We ran DD-PBE0 on HSE06 geometries on the B–N complex (B_Al–N_i) in AlN (charge 0, spin 1/2, about Cs symmetry, nucleus: Al with 4 N at 1.86 to 1.88 Å, 2.93 Å from the atom with the most spin) and found that its quadrupole coupling eQVzz/h of ²⁷Al is 5.56 MHz and its net spin on the atom (in its Voronoi cell) is 0.003 electrons.